Computed values

Crystal  Space group  Case  Functional  Remark  Result
spinel zinc gallium oxide  Fd-3m, No. 227  diffusion of interstitial Zn, ion charge: 2, path: the easiest  HSE06 on a learned potential's paths  -  diffusion energy barrier 0.30 eV
rutile nickelous fluoride  -  F vacancy hopping, ion charge: -1, path: the easiest  r2SCAN+U on a learned potential's paths  -  diffusion energy barrier 0.81 eV
Ge (germanium)  -  diffusion of interstitial F, q = -1  HSE06  not checked against measurements  3D migration barrier 0.66 eV
Si (elemental silicon)  -  vacancy-mediated In diffusion on the Si sublattice, q = 0, unpaired electrons: 1  r²SCAN  this method missed its lab check  3D migration barrier 2.35 eV
corundum aluminum(III) oxide  -  vacancy-mediated Si diffusion on the Al sublattice, q = -2  RPA+ on HSE06's orbitals  this method missed its lab check  migration energy within the (0 0 1) plane 2.46 eV
CdTe  -  Cl migration by the vacancy mechanism, zinc-blende, on Te's site, paired with a vacancy of Te, charge +3  HSE06  The guest and the vacancy have formal charges of one sign, so they may repel, and be kept together only by the definition; The lowest form's or the saddle's largest moves, in the smaller cell and then in HSE06, add up to over 0.8 Å, so HSE06's value is less sure; this method missed its lab check  3D migration barrier 1.09 eV
ordered zinc-blende In0.5Ga0.5As  -  diffusion of interstitial Ca, q = +2  HSE06  -  migration energy within the (0 0 1) plane 1.27 eV
ordered zinc-blende Si0.5Ge0.5  -  diffusion of interstitial Ar, q = 0  RPA+ on HSE06's orbitals  -  3D migration barrier 1.43 eV